[DD-r²SCAN] rutile GeO2 (space group P42/mnm), F on O's site next to a vacancy of O, in its lowest form at each charge (remark: the supercell may bias an open shell's anisotropy; not checked against measurements): strain derivative of the formation energy in charge state 0 under tensile biaxial strain in the (001) plane = -277 meV/%, ∂E_form/∂ε for [100] uniaxial loading with free lateral relaxation, tensile strain positive, charge 0 = -73 meV/%
[RPBE//rev-vdW-DF2] Rh(CH2CHCHCH2) adsorbate on Rh(111) (remark: the same calculation in rev-vdW-DF2 missed its lab check): ΔEf (vs. Rh(s), CH4(g), H2(g)) = 5.16 eV
[rev-vdW-DF2] loss of one H atom from adsorbed CH2CC to the Al/Ni-terminated NiAl(110) surface, leaving CHCC* and H* (remark: this method missed its lab check): activation barrier relative to the adsorbed reactant = 1.28 eV
[PBE0-D3(BJ) on r²SCAN+rVV10 geometries] non-crystalline SiBCN with 8 atom % H (represented by Si28B24N54C8H10), reaction B-N + HF → B-F + H-N of one molecule with one B-N bond, attack on B bonded to 2 N and 1 C at one representative 1.51 Å bond, displacing N bonded to 1 B and 2 Si at 124° and 140° to the breaking bond (remark: not checked against measurements; the glass is a bond-switching model; this glass's gap and easiest reactions may be those of defects): initial-state energy (molecule next to the bond) referenced to the free gas and the bare glass = 0.35 eV
[DFT-r2SCAN] amorphous Ga-Zn oxide (Ga:Zn = 1:2), O atom (bonded to 2 Ga and 1 Zn; to 3 Ga without the defect; 2.50 Å from the defect) at an O vacancy (charge +2; the missing O was bonded to 1 Ga and 2 Zn; nearest metals Zn at 2.1 Å, Ga at 2.5 Å, Zn at 2.5 Å, Ga at 2.6 Å and Ga at 3.7 Å) (remark: not checked against measurements; a learned potential made the glass; without the cell's charged background, about 0.2 eV higher per unit of positive charge; with the core hole its sign may differ): initial-state ΔBE(O 1s) vs. the O mean in the defect-free film = 0.55 eV, O 1s binding energy shift without final-state effects, relative to the same atom in the absence of the defect = -0.04 eV
[ωB97M-V/C-PCM//B3LYP-D4] scission of the Si–Si bond in the Si native oxide model cluster SiH(OSiH3)(SiH3)-SiH3 by aqueous OH⁻, microsolvated by 3 extra waters, 1 mol/L etchant, associative route (remark: this method missed its lab check): Gibbs energy change ΔG for forming the prereaction complex from the separated reactants at 25 °C = 39.7 kJ mol⁻¹, relative free energy ΔG of the adduct IM1 at 25 °C (separated reactants taken as zero) = 2.2 kJ mol⁻¹, Gibbs free energy of TS2 (Si–Si bond cleavage) relative to the separated reactants at 25 °C = 12.5 kJ mol⁻¹, free energy of intermediate 2, with the bond cleaved and a new group on the centre, relative to the isolated reactants at 25 °C = -4.6 kJ mol⁻¹, Gibbs free energy change at 25 °C from the isolated reactants to the third transition state (transfer of hydrogen) = -0.3 kJ mol⁻¹, G(product complex) − G(separated reactants) at 25 °C = -104.8 kJ mol⁻¹
[r²SCAN ΔSCF] InGaZnO4 with an amorphous structure, Zn atom (with a share of the trapped electrons; neighbours O at 1.89, 1.98 and 2.00 Å; nearest metal In at 2.68 Å; 2.27 Å from the defect) at an O vacancy holding one H (charge -1; as H on metal; the missing O was bonded to 1 In, 1 Ga and 2 Zn; nearest metals Ga at 2.0 Å, In at 2.1 Å, Zn at 2.3 Å, Zn at 2.4 Å and In at 3.6 Å) (remark: not checked against measurements; a learned potential made the glass; it may ionize in a larger cell; metals trap two of the electrons, and in HSE06 such forms are almost never as stable as charge +1; without the cell's charged background, about 0.2 eV higher per unit of positive charge): Zn 2p XPS binding energy shift vs. the mean over Zn atoms in the defect-free film = -0.49 eV
[r²SCAN + defect scattering theory] hexagonal niobium disilicide (NbSi2) (space group No. 180), point defect Cu_Si (remark: not checked against measurements): orientationally averaged specific residual resistivity (dilute limit) = 32.7 μΩ cm per at.%, residual resistivity increase per at.% of defects along [100], dilute limit = 38.8 μΩ cm per at.%, Δρ0,c per at.% in the dilute limit = 20.5 μΩ cm per at.%
[DFT (LDA)] wz-Al0.67Sc0.33N with a cation-site Ga concentration of 8.33%, (0001) layer biaxially strained by +2%, one Al28Sc16Ga4N48 quasirandom cell, no configurational averaging (remark: not checked against measurements): static relative permittivity εr normal to c at constant strain = 10.26, static relative permittivity εr along c at constant strain = 16.49
[PBEsol + Boltzmann transport with a constant mean free path] hexagonal Sc2Ru12P7 (space group No. 174), r2SCAN-relaxed structure (remark: the same calculation in r2SCAN missed its lab check; so anisotropic that a polycrystal's value can lie far from the mean): ordinary Hall coefficient for B ∥ a and ωcτ ≪ 1 at 295 K (RH < 0 for electrons) = 5.10 ×10⁻¹⁰ m³/C, ordinary weak-field Hall coefficient at 295 K with the field along the c axis (negative for electron-like carriers) = 0.890 ×10⁻¹⁰ m³/C, ordinary RH at 295 K (low-field limit, directional average, negative if electron-like) = 3.70 ×10⁻¹⁰ m³/C
[DFT-PBEsol] layered hexagonal (held flat) AlN with Lu on 16.7% of the cation sites, clamped to the wurtzite phase's (0001) plane at +3% biaxial strain, one quasi-random Al40Lu8N48 cell (remark: not checked against measurements): ΔE relative to the wurtzite film = 156.6 meV per formula unit
[DD-r²SCAN] zinc-blende GaAs (space group F-43m), As on Ga's site next to a vacancy of Ga, in its lowest form at each charge: (-/2-) charge transition level above the VBM = 1.17 eV, pressure coefficient of the (-1/-2) charge transition level with respect to the valence band edge = 29 meV/GPa, linear pressure coefficient of E_CBM − ε(-1/-2) = 85 meV/GPa
[r²SCAN ΔSCF] amorphous In-Ga-Zn oxide (In:Ga:Zn = 3:1:1), O atom (neighbours Ga at 1.83 Å (which has 4 O), Ga at 1.89 Å (5 O), Zn at 1.97 Å (5 O)), defect-free, quenched sample 4 (remark: not checked against measurements; a learned potential made the glass): O 1s XPS binding energy shift vs. the mean over O atoms in the defect-free film = 0.32 eV
[scalar-relativistic r²SCAN] an isolated pair of neutral C and Cr atoms, lowest electronic state found, relative to the separate atoms (remark: not checked against measurements): E_int at R = 0.35 Å = 870.6 eV, E_int at R = 0.4 Å = 626.5 eV, E_int at R = 0.45 Å = 462.4 eV, E_int at R = 0.5 Å = 343.3 eV, E_int at R = 0.6 Å = 186.4 eV, E_int at R = 0.7 Å = 101.4 eV
[r²SCAN + T-matrix and Boltzmann transport] BN (space group F-43m), P on N's site, neutral (remark: this method missed its lab check): defect concentration at which κ_latt(300 K) is 10% below its defect-free value = 1.1e+19 cm⁻³, defect concentration at which κ_latt(300 K) is 50% below its defect-free value = 2.3e+20 cm⁻³
[CCSD(T)//ωB97X-D3(BJ)] gas-phase dissociation Ga(NHMe) → Ga + NHMe (remark: not checked against measurements): 0 K bond dissociation energy = 3.39 eV
[DFT-HSE06] 4H-SiC (space group P63mc), P on C's site next to a vacancy of C, 4H polytype, charge +2, spin 1/2, on the quasi-cubic site of C and the quasi-cubic site of C, about C1 symmetry, nucleus: C with 4 Si at 1.85 to 1.90 Å, 3.68 Å from the atom with the most spin, mean of 2 alike: ¹³C hyperfine A-tensor eigenvalue closest to zero = 11.2 MHz, intermediate-magnitude principal value of the ¹³C hyperfine tensor = 11.3 MHz, ¹³C hyperfine principal value Azz (largest in magnitude) = 20.1 MHz, core polarisation term of the ¹³C isotropic HFCC = -2.60 MHz
[PBEsol at r²SCAN's lattice] quartz (silica) (space group No. 154), C_Si–Va_Si complex, charge 0, C1 symmetry, local vibrational mode: the highest of 5, in a phonon gap (remark: its lab check passed, but had no case like this; may depend on the cell's size and k-points): harmonic vibrational frequency = 1004 cm-1
[r²SCAN+rVV10] pseudomorphic Nb on Al(110) (remark: this method missed its lab check on wetting): formation energy per atom of monolayer 1 relative to the unstrained bulk metal (negative = wetting) = 0.78 eV, layer 2 addition energy per atom, relative to the equilibrium bulk metal = 0.12 eV, layer 3 addition energy per atom, relative to the equilibrium bulk metal = 0.25 eV, change in surface free energy from the first ML at 0 K, with the metal chemical potential set to the bulk metal = 1.11 J/m², Eb per atom at 1 ML vs. free atoms (positive = bound) = 5.98 eV, energy per atom for the first ML to go subsurface, under the outermost substrate layer = -1.36 eV
[r²SCAN-D4//ωB97X-D3(BJ)] gas-phase dissociative electron attachment e⁻ + MoCl5(NHtBu) → MoCl5 + NHtBu⁻ (remark: not checked against measurements; the neutral has a lower form): thermodynamic energy threshold E_thr at 0 K = 0.86 eV
[ωB97M-V//ωB97X-D3(BJ)] gas-phase dissociation SnMeCl2 → SnCl2 + CH3 (remark: not checked against measurements): 0 K bond dissociation energy = 0.97 eV
[HSE06 on r²SCAN+rVV10 geometries] Hf0.5Zr0.5O2, tetragonal, S.G. P42/nmc, cation sites 12.5% Y and 12.5% Ta, fully relaxed Hf12Zr12Y4Ta4O64 supercell, one special quasi-random structure (remark: the same calculation in r2SCAN+rVV10 missed its lab check): energy difference from the polar Pca2_1 phase, E − E(Pca2_1) = 4.0 meV per formula unit
[RPBE//rev-vdW-DF2] the reaction 4 [Al(N(CH3)2)3]2(g) + RuCl2(CO)3(g) → RuAl6(s) + 2 AlCl(g) + 12 HN(CH3)2(g) + 12 CH3NCH2(g) + 3 CO(g) (remark: this method missed its lab check, putting depositions too far uphill): ΔE_elec of reaction = 18.40 eV, free energy change of the reaction at 200 °C, 1 bar of each gas = -2.44 eV, free energy change of the reaction at 300 °C, 1 bar of each gas = -6.43 eV, free energy change of the reaction at 400 °C, 1 bar of each gas = -10.38 eV
[DFT-r2SCAN] Ta2N (space group P-31m), Ni migration by the vacancy mechanism, on Ta's site, paired with a vacancy of Ta: QTAIM charge of Ni in the ground-state configuration = 0.05 e, magnetic moment of the nickel atom in the minimum-energy configuration = 0.0 μ_B, ground-state relaxation volume = -7.2 Å^3, closest Ni-N contact in the lowest-energy structure = 1.94 Å
[r²SCAN+rVV10] polar orthorhombic ZrO2 (space group 29) with cation-site Sr at 3.12% and compensating O vacancies on 1.56% of the O sublattice, (111) film, -1% biaxial strain, Zr31SrO63 SQS cell, single domain, axis 1 = long axis, axis 3 ∥ P (fluorite reference): electronic (clamped-ion) part of the piezoelectric coefficient e33 = 0.61 C m⁻², e33 − e33^(0), with e33^(0) the clamped-ion term = -2.49 C m⁻², unrelaxed-ion elastic constant C33 = 420 GPa
[r²SCAN + a Boltzmann size-effect model] orthorhombic Al6Re (space group No. 63), (101) surface orientation, in-plane transport direction orthogonal to [010], no grain boundaries, purely diffuse surface scattering (remark: not checked against measurements; its bulk resistivity comes from a calculation that missed its lab check): resistivity of a 5 nm wide square wire at 295 K = 140 uOhm cm, resistivity of a 10 nm wide square wire at 295 K = 98.7 uOhm cm, resistivity of a 20 nm wide square wire at 295 K = 78.1 uOhm cm
[r²SCAN ΔSCF] beta-Si3N4 (space group P63/m), O on N's site next to interstitial O, charge -1, on the N site with 3 Si at 1.73 Å, atom: Si with 1 O at 1.61 Å and 3 N at 1.73 to 1.75 Å, part of the defect (remark: such values missed their lab check; the frozen core may make Si's shifts 10 to 20% too large): Si 2p core-level shift relative to the perfect crystal = -0.84 eV, initial-state component of the silicon 2p XPS chemical shift, referenced to the defect-free host = -0.92 eV, screening contribution to the Si 2p binding-energy shift with respect to the pristine crystal = 0.08 eV
[LAK] B2 AuZn, r2SCAN-relaxed structure (remark: the lattice has imaginary phonons at 295 K in one or more functionals): product of bulk resistivity and electron mean free path, ρ₀λ, for constant mean free path = 8.29 ×10⁻¹⁶ Ω m²
[ωB97M-V/C-PCM//B3LYP-D4] HF2⁻-induced splitting of GeH(SiH3)(OH)-SiH3 (SiGe model cluster) at its Ge–Si bond under aqueous conditions, microsolvated by 3 additional H2O, c(etchant) = 1 mol/L, direct path without an adduct (remark: this method missed its lab check; ωB97M-V's barriers for Ge and SiGe are far above those from measured etch rates): free energy of activation ΔG_act (25 °C, max. rise from reactants or any prior minimum) = 142.5 kJ mol⁻¹, common logarithm of the transition-state theory (TST) rate per bond per second in 1 molar etchant at 25 °C = -12.2
[ωB97X-D3(BJ)] gaseous BiF2, name: bismuth difluoride: Bi Hirshfeld charge = 0.60 e, Hirshfeld partial charge on each fluorine atom = -0.30 e, Hirshfeld spin density on Bi = 0.90, Hirshfeld ρs per F atom = 0.05
[LAK + Boltzmann transport with a constant mean free path] rhombohedral Ti3Ni4 (space group No. 148), r2SCAN-relaxed structure (remark: the same calculation in r2SCAN missed its lab check): 295 K Hall concentration (unsigned, from the mean Hall coefficient) = 2.93 ×10²² cm⁻³, 295 K Hall mobility per nm of MFP = 1.19 cm²/Vs
[ωB97M-V/SMD//B3LYP-D4 with no outer waters] the aqueous conversion of [YCl2(H2O)6]⁺ (dodecahedral, singlet) to [YCl2(H2O)5]⁺ (capped trigonal prismatic, singlet), balanced by liquid water (remark: not checked against measurements): standard Gibbs free energy change at 25 °C = 7.1 kJ mol⁻¹